Relaxed structures from a DFT study of interstitial Li at the Ga core of the perfect 60° dislocation in GaP (F-43m)

They can include metastable forms and reference structures, such as a clean host or a free molecule. Learned potentials proposed many of the starting structures, and made any amorphous part.

The defect in the dipole's cell (Ga288LiP288, charge -3), relaxed in r2SCAN:
577
Lattice="18.2202 -18.9769 -0.8794 21.7806 18.9769 0.4988 0 0 15.4207" pbc="T T T"
P 23.811 -0.411 -0.183
Ga 25.973 0.429 -0.214
P 22.115 -3.565 0.009
Ga 17.615 -2.771 -0.009
Ga 24.335 -2.745 0.016
P 20.06 -6.725 0.145
Ga 22.279 -5.929 0.127
P 15.466 -3.612 0.069
P 19.859 -16.207 0.174
Ga 15.491 -15.433 0.225
Ga 22.143 -15.41 0.18
P 22.299 -13.036 0.212
Ga 17.854 -12.257 0.236
Ga 24.571 -12.269 0.233
P 17.899 -9.894 0.241
P 24.622 -9.873 0.212
Ga 20.113 -9.091 0.2
P 26.882 -6.633 0.19
Ga 15.628 -5.961 0.201
Ga 29.138 -5.711 0.248
P 29.18 -3.26 0.165
P 15.644 -13.07 0.292
Ga 26.877 -9.052 0.252
P 10.663 -0.668 0.262
Ga 13.515 -9.135 0.354
P 13.465 -6.804 0.356
Ga 11.186 -2.938 0.379
Ga 31.673 -2.606 0.404
P 11.321 -9.911 0.478
P 32.359 -0.32 0.5
Ga 9.104 -6.143 0.585
P 38.93 -0.423 0.583
Ga 34.617 0.396 0.579
P 6.882 -6.793 0.693
P 9.097 -3.851 0.701
Ga 4.989 -2.749 0.835
P 35.064 2.742 0.78
Ga 33.101 6.747 0.915
P 5.534 -0.429 1.025
Ga 7.877 0.298 1.038
Ga 1.195 0.422 0.982
Ga 30.874 3.781 0.964
P 30.882 6.089 1.025
Ga 29.095 0.84 1.068
P 8.492 2.633 1.104
Ga 28.663 9.864 1.132
Ga 10.911 3.325 1.234
P 10.879 5.781 1.214
P 13.131 9.092 1.231
P 28.688 3.125 1.313
P 24.329 5.942 1.349
Ga 13.125 6.668 1.287
Ga 26.488 6.814 1.277
P 19.873 9.074 1.337
P 26.449 9.143 1.257
Ga 15.392 9.878 1.296
Ga 22.09 9.881 1.32
P 22.148 12.245 1.331
P 15.458 12.263 1.279
Ga 17.728 13.034 1.33
Ga 24.36 13.076 1.3
P 15.618 2.727 1.425
Ga 24.486 3.582 1.425
P 17.691 5.91 1.373
Ga 19.912 6.707 1.378
P 17.935 15.4 1.369
P 24.54 15.431 1.365
Ga 20.217 16.213 1.392
P 13.858 -0.515 1.502
P 22.319 2.752 1.503
Ga 17.837 3.539 1.463
Ga 16.006 0.367 1.605
P 20.515 -0.422 1.708
Ga 22.69 0.401 1.711
P 27.164 -0.283 1.786
P 18.752 -3.576 1.94
Ga 20.942 -2.77 1.909
P 25.578 -3.492 1.983
Ga 14.343 -2.817 1.977
Ga 27.832 -2.582 2.019
P 16.548 -16.235 2.138
Ga 18.785 -15.408 2.111
Ga 21.188 -12.244 2.14
P 21.24 -9.873 2.13
Ga 23.481 -9.08 2.13
P 16.738 -6.75 2.129
P 23.447 -6.701 2.069
Ga 18.927 -5.936 2.065
Ga 25.686 -5.87 2.094
P 18.95 -13.043 2.156
Ga 14.574 -12.264 2.234
P 27.997 -9.906 2.198
Ga 16.795 -9.105 2.174
P 30.268 -6.603 2.202
P 14.603 -9.918 2.266
Ga 12.366 -6.045 2.301
Ga 32.566 -5.884 2.318
P 12.254 -3.724 2.286
P 32.741 -3.513 2.34
Ga 10.217 -9.178 2.43
Ga 35.083 -2.756 2.421
Ga 31.243 0.637 2.367
P 10.197 -6.868 2.486
P 35.654 -0.432 2.493
Ga 37.908 0.393 2.522
Ga 5.844 -5.973 2.643
P 5.936 -3.632 2.738
Ga 8.148 -2.974 2.668
Ga 34.051 3.601 2.725
P 31.863 2.894 2.843
P 34.156 5.941 2.819
P 2.227 -0.395 2.909
Ga 4.512 0.413 2.949
P 8.769 -0.707 2.991
P 5.016 2.754 2.986
Ga 7.365 3.479 3.025
P 7.466 5.878 3.047
Ga 29.786 6.806 2.989
P 29.766 9.125 3.037
Ga 9.75 6.639 3.12
Ga 12.008 9.945 3.138
P 12.171 2.613 3.202
P 14.301 5.89 3.24
P 27.582 6.085 3.202
P 16.52 9.076 3.236
P 23.181 9.088 3.243
Ga 25.368 9.928 3.187
P 25.408 12.267 3.214
Ga 12.62 0.24 3.32
Ga 14.407 3.498 3.311
Ga 27.67 3.761 3.296
P 21.032 5.918 3.315
Ga 16.543 6.695 3.285
Ga 23.229 6.726 3.276
Ga 18.761 9.865 3.261
P 18.829 12.235 3.26
Ga 21.069 13.041 3.265
P 21.273 15.404 3.314
Ga 23.516 16.244 3.306
P 18.998 2.746 3.416
P 25.566 2.811 3.383
Ga 21.192 3.554 3.409
P 17.179 -0.431 3.58
Ga 19.354 0.389 3.591
P 23.84 -0.41 3.685
Ga 25.979 0.478 3.654
Ga 17.612 -2.773 3.846
Li 28.911 0.67 3.835
P 15.463 -3.615 3.924
P 22.118 -3.562 3.865
Ga 24.342 -2.749 3.876
P 19.86 -16.206 4.031
Ga 22.144 -15.41 4.036
P 20.061 -6.724 4
P 26.881 -6.634 4.045
Ga 22.28 -5.928 3.982
P 29.178 -3.268 4.015
Ga 15.485 -15.434 4.076
P 15.642 -13.071 4.145
P 22.299 -13.036 4.067
Ga 17.853 -12.258 4.09
Ga 24.571 -12.27 4.088
P 17.899 -9.894 4.096
P 24.622 -9.874 4.067
Ga 20.114 -9.09 4.055
Ga 26.877 -9.053 4.107
Ga 15.625 -5.965 4.056
Ga 29.139 -5.72 4.099
P 10.664 -0.667 4.118
Ga 13.508 -9.144 4.209
P 13.461 -6.81 4.211
Ga 11.187 -2.937 4.235
P 11.315 -9.927 4.333
Ga 31.665 -2.621 4.251
P 32.314 -0.323 4.265
Ga 9.104 -6.141 4.44
P 38.936 -0.424 4.447
Ga 34.595 0.399 4.4
P 6.882 -6.79 4.548
P 9.097 -3.85 4.556
P 35.051 2.744 4.63
Ga 4.989 -2.75 4.69
Ga 1.198 0.423 4.842
Ga 30.859 3.729 4.827
Ga 33.089 6.726 4.773
P 5.533 -0.429 4.879
Ga 7.877 0.297 4.893
P 30.871 6.048 4.884
P 8.491 2.633 4.959
Ga 28.662 9.868 4.986
Ga 10.911 3.324 5.09
P 10.879 5.781 5.069
Ga 13.125 6.669 5.143
Ga 26.476 6.842 5.116
P 13.131 9.093 5.088
P 26.443 9.162 5.103
P 15.457 12.264 5.138
P 28.735 2.892 5.193
P 17.693 5.91 5.229
P 24.326 5.944 5.205
Ga 19.914 6.706 5.236
P 19.874 9.074 5.192
Ga 15.391 9.878 5.153
Ga 22.092 9.879 5.176
P 22.149 12.244 5.186
Ga 17.728 13.033 5.187
Ga 24.362 13.07 5.158
P 17.937 15.397 5.228
P 24.541 15.427 5.221
Ga 20.218 16.212 5.249
P 15.62 2.727 5.281
Ga 17.84 3.539 5.319
Ga 24.471 3.583 5.303
P 13.86 -0.515 5.359
P 22.307 2.751 5.357
Ga 16.009 0.367 5.463
P 20.503 -0.426 5.554
P 27.198 -0.331 5.638
Ga 22.674 0.399 5.561
P 18.751 -3.577 5.794
P 25.571 -3.509 5.844
Ga 14.344 -2.817 5.833
Ga 20.94 -2.772 5.764
P 23.442 -6.707 5.925
Ga 18.927 -5.937 5.92
Ga 27.835 -2.626 5.884
P 16.539 -16.235 5.992
Ga 18.779 -15.41 5.965
P 18.947 -13.045 6.011
Ga 21.186 -12.246 5.995
P 21.237 -9.876 5.985
Ga 16.796 -9.105 6.028
Ga 23.478 -9.085 5.985
P 16.737 -6.751 5.984
Ga 25.68 -5.882 5.952
Ga 14.577 -12.263 6.089
P 14.604 -9.917 6.122
P 27.997 -9.904 6.054
P 30.267 -6.597 6.06
P 12.255 -3.724 6.141
Ga 12.366 -6.046 6.155
Ga 32.564 -5.874 6.174
P 32.738 -3.499 6.195
Ga 31.451 0.575 6.244
Ga 10.217 -9.179 6.283
P 10.198 -6.868 6.34
Ga 35.08 -2.748 6.273
P 35.617 -0.42 6.339
Ga 37.885 0.394 6.371
Ga 5.844 -5.975 6.5
Ga 8.146 -2.976 6.524
Ga 29.1 0.753 6.494
P 5.936 -3.634 6.594
Ga 34.061 3.604 6.59
P 31.882 2.888 6.71
P 34.161 5.944 6.677
P 8.767 -0.708 6.847
P 2.233 -0.395 6.764
Ga 4.516 0.413 6.804
P 5.017 2.755 6.841
Ga 29.784 6.806 6.837
Ga 7.366 3.48 6.881
P 7.466 5.878 6.903
P 29.767 9.125 6.888
P 27.572 6.106 7.019
Ga 9.75 6.64 6.976
Ga 12.008 9.948 6.994
P 12.17 2.612 7.057
Ga 27.656 3.794 7.074
P 14.3 5.889 7.095
Ga 16.543 6.694 7.14
Ga 23.232 6.728 7.134
P 16.52 9.074 7.091
P 23.181 9.088 7.101
Ga 18.761 9.864 7.116
Ga 25.374 9.916 7.051
P 18.829 12.233 7.115
P 25.409 12.259 7.074
Ga 21.069 13.04 7.12
Ga 12.618 0.239 7.176
P 25.581 2.776 7.223
Ga 14.407 3.497 7.166
P 21.035 5.916 7.172
P 21.274 15.403 7.169
Ga 23.517 16.245 7.16
P 18.999 2.746 7.275
Ga 21.194 3.551 7.271
P 17.187 -0.429 7.438
P 23.799 -0.419 7.521
Ga 19.366 0.389 7.451
Ga 25.959 0.417 7.502
P 22.111 -3.569 7.72
Ga 17.614 -2.771 7.702
Ga 24.331 -2.751 7.731
Ga 22.277 -5.932 7.838
P 15.465 -3.613 7.779
P 19.859 -16.207 7.884
Ga 15.485 -15.434 7.936
Ga 22.143 -15.41 7.891
P 22.299 -13.036 7.922
Ga 17.852 -12.259 7.946
Ga 24.571 -12.27 7.943
P 24.622 -9.874 7.923
Ga 20.112 -9.092 7.911
P 20.058 -6.727 7.855
P 26.883 -6.634 7.902
Ga 15.627 -5.962 7.911
P 29.183 -3.262 7.878
P 15.641 -13.071 8.002
P 17.897 -9.896 7.951
Ga 26.877 -9.052 7.963
Ga 29.139 -5.712 7.96
P 10.663 -0.669 7.973
Ga 13.513 -9.137 8.065
P 13.464 -6.805 8.067
Ga 11.186 -2.939 8.089
Ga 31.683 -2.596 8.116
P 11.32 -9.913 8.189
P 32.355 -0.312 8.226
Ga 9.103 -6.145 8.295
P 38.932 -0.423 8.293
Ga 34.611 0.391 8.292
P 6.882 -6.797 8.403
P 9.097 -3.853 8.411
Ga 4.988 -2.749 8.545
P 35.057 2.74 8.493
Ga 33.099 6.744 8.627
P 5.533 -0.429 8.736
Ga 7.876 0.298 8.749
Ga 1.195 0.422 8.692
Ga 30.871 3.772 8.684
P 30.882 6.083 8.737
P 8.492 2.633 8.814
Ga 28.663 9.86 8.842
Ga 10.911 3.325 8.945
P 10.879 5.781 8.925
P 13.131 9.092 8.942
Ga 29.066 0.836 8.981
P 28.683 3.126 9.026
Ga 13.125 6.669 8.998
Ga 26.497 6.795 8.985
P 19.873 9.074 9.047
P 26.453 9.128 8.964
Ga 15.392 9.878 9.006
Ga 22.09 9.88 9.031
P 22.148 12.245 9.042
P 15.457 12.264 8.989
Ga 17.728 13.035 9.041
Ga 24.36 13.075 9.01
P 15.619 2.727 9.136
Ga 24.493 3.573 9.143
P 17.692 5.91 9.084
P 24.334 5.934 9.059
Ga 19.913 6.706 9.09
P 17.935 15.4 9.079
P 24.54 15.43 9.075
Ga 20.217 16.213 9.103
P 13.859 -0.515 9.213
P 22.322 2.748 9.214
Ga 17.838 3.539 9.175
Ga 16.007 0.367 9.317
P 20.52 -0.422 9.42
Ga 22.699 0.396 9.431
P 27.127 -0.305 9.481
Ga 20.942 -2.77 9.621
P 18.752 -3.576 9.65
P 25.575 -3.498 9.695
Ga 14.343 -2.817 9.688
Ga 27.83 -2.582 9.729
P 16.547 -16.235 9.847
Ga 18.783 -15.409 9.821
P 21.239 -9.874 9.84
Ga 23.479 -9.082 9.84
P 16.737 -6.751 9.839
P 23.445 -6.704 9.78
Ga 18.927 -5.937 9.775
Ga 25.682 -5.873 9.805
P 18.949 -13.043 9.866
Ga 14.572 -12.265 9.945
Ga 21.187 -12.245 9.85
P 27.996 -9.906 9.909
Ga 16.795 -9.106 9.884
P 30.267 -6.603 9.914
P 14.603 -9.919 9.977
Ga 12.366 -6.046 10.011
Ga 32.565 -5.884 10.028
P 12.254 -3.724 9.996
Ga 10.216 -9.179 10.141
P 32.741 -3.514 10.051
Ga 35.082 -2.756 10.132
Ga 31.212 0.63 10.124
P 10.197 -6.869 10.196
P 35.659 -0.432 10.202
Ga 37.91 0.393 10.231
Ga 5.844 -5.974 10.352
P 5.936 -3.633 10.447
Ga 8.148 -2.975 10.378
Ga 34.041 3.598 10.44
P 34.154 5.939 10.531
P 2.227 -0.395 10.619
P 31.854 2.892 10.567
P 8.768 -0.707 10.701
Ga 4.512 0.413 10.659
P 5.016 2.754 10.696
Ga 7.365 3.479 10.736
Ga 29.784 6.802 10.702
P 29.766 9.122 10.747
P 7.466 5.878 10.758
Ga 9.75 6.639 10.831
Ga 12.008 9.945 10.848
P 12.171 2.613 10.912
P 27.584 6.071 10.916
P 16.519 9.076 10.946
Ga 25.371 9.924 10.892
P 25.409 12.264 10.921
Ga 12.62 0.24 11.031
Ga 14.408 3.498 11.022
Ga 27.677 3.741 11.019
P 14.3 5.89 10.95
P 21.034 5.917 11.024
Ga 16.543 6.695 10.995
Ga 23.233 6.723 10.985
P 23.183 9.085 10.952
Ga 18.761 9.865 10.971
P 18.828 12.235 10.97
Ga 21.068 13.041 10.975
P 21.273 15.404 11.024
Ga 23.516 16.244 11.016
P 19.001 2.746 11.127
P 25.575 2.798 11.096
Ga 21.198 3.552 11.12
P 17.183 -0.43 11.291
Ga 19.359 0.389 11.302
P 23.865 -0.397 11.396
Ga 26.035 0.47 11.379
P 15.463 -3.614 11.634
P 22.12 -3.56 11.575
Ga 17.613 -2.772 11.556
Ga 24.342 -2.739 11.585
P 19.86 -16.206 11.741
Ga 22.143 -15.41 11.746
P 20.062 -6.723 11.71
Ga 22.281 -5.926 11.692
P 29.175 -3.27 11.724
Ga 15.484 -15.434 11.786
P 22.299 -13.036 11.777
Ga 17.853 -12.258 11.8
Ga 24.571 -12.27 11.798
P 17.899 -9.894 11.806
P 24.621 -9.874 11.778
Ga 20.114 -9.09 11.766
Ga 26.876 -9.053 11.817
P 26.88 -6.635 11.755
Ga 15.626 -5.964 11.766
Ga 29.137 -5.715 11.809
P 10.664 -0.666 11.828
P 15.642 -13.071 11.856
Ga 13.51 -9.142 11.919
P 13.462 -6.808 11.922
Ga 11.187 -2.936 11.945
P 11.317 -9.923 12.044
Ga 31.658 -2.621 11.96
P 32.324 -0.333 11.978
Ga 9.104 -6.14 12.15
Ga 34.596 0.396 12.106
P 38.936 -0.424 12.158
P 6.882 -6.789 12.257
P 9.098 -3.849 12.267
P 35.052 2.742 12.34
Ga 4.989 -2.75 12.4
Ga 30.856 3.737 12.548
Ga 33.091 6.731 12.483
P 5.533 -0.43 12.589
Ga 7.876 0.297 12.603
Ga 1.198 0.423 12.553
P 30.874 6.056 12.599
P 8.491 2.633 12.669
Ga 28.662 9.87 12.695
Ga 10.911 3.325 12.8
P 10.879 5.781 12.78
Ga 26.477 6.844 12.822
P 13.131 9.093 12.798
P 26.443 9.164 12.811
P 15.457 12.264 12.848
P 28.73 2.932 12.93
P 17.693 5.911 12.938
P 24.329 5.943 12.915
Ga 13.125 6.669 12.853
Ga 19.915 6.706 12.944
P 19.874 9.074 12.902
Ga 15.391 9.878 12.863
Ga 22.093 9.879 12.884
P 22.149 12.244 12.896
Ga 17.728 13.033 12.898
Ga 24.363 13.069 12.866
P 17.937 15.397 12.939
P 24.541 15.426 12.93
P 15.621 2.728 12.991
Ga 17.841 3.539 13.028
Ga 24.481 3.58 13.012
Ga 20.217 16.212 12.959
P 13.86 -0.514 13.069
P 22.313 2.752 13.068
Ga 16.009 0.368 13.173
P 20.512 -0.423 13.266
P 27.191 -0.329 13.349
Ga 22.687 0.399 13.266
P 18.752 -3.575 13.505
Ga 14.344 -2.815 13.543
Ga 20.942 -2.769 13.474
P 23.443 -6.706 13.635
Ga 18.928 -5.935 13.63
P 25.573 -3.506 13.552
Ga 27.835 -2.613 13.588
P 16.541 -16.236 13.7
Ga 18.78 -15.41 13.675
P 18.947 -13.045 13.721
Ga 21.186 -12.246 13.705
P 21.238 -9.875 13.696
Ga 16.797 -9.103 13.739
Ga 23.478 -9.083 13.695
P 16.739 -6.749 13.694
Ga 25.68 -5.878 13.66
Ga 14.58 -12.26 13.799
P 14.606 -9.915 13.832
P 27.997 -9.904 13.764
P 30.265 -6.597 13.769
Ga 12.367 -6.044 13.866
Ga 32.563 -5.876 13.885
P 12.256 -3.722 13.851
P 32.736 -3.501 13.905
Ga 31.458 0.58 13.946
Ga 10.219 -9.174 13.994
Ga 35.078 -2.749 13.984
P 35.616 -0.421 14.048
Ga 29.114 0.784 13.953
P 10.199 -6.865 14.05
Ga 37.884 0.393 14.082
Ga 5.844 -5.974 14.21
Ga 8.147 -2.975 14.234
P 5.936 -3.633 14.304
Ga 34.066 3.61 14.299
P 31.891 2.892 14.422
P 34.165 5.948 14.387
P 2.233 -0.396 14.475
Ga 4.515 0.413 14.514
Ga 29.783 6.818 14.547
P 8.767 -0.707 14.557
P 5.017 2.755 14.552
Ga 7.366 3.48 14.591
P 7.466 5.878 14.613
P 29.768 9.135 14.599
P 27.567 6.136 14.739
Ga 9.75 6.641 14.686
Ga 12.008 9.949 14.704
P 12.17 2.612 14.767
Ga 27.664 3.831 14.79
P 14.3 5.889 14.805
Ga 16.543 6.694 14.849
Ga 23.232 6.73 14.841
P 16.52 9.074 14.801
P 23.181 9.09 14.81
Ga 18.762 9.864 14.826
Ga 25.373 9.919 14.759
P 18.83 12.233 14.825
P 25.409 12.262 14.783
Ga 21.069 13.039 14.83
Ga 12.618 0.24 14.885
P 25.593 2.791 14.939
Ga 14.407 3.498 14.876
P 21.035 5.917 14.882
P 21.275 15.403 14.879
Ga 23.517 16.244 14.87
P 19 2.747 14.984
Ga 21.194 3.552 14.977
P 17.188 -0.428 15.148
Ga 19.366 0.39 15.158
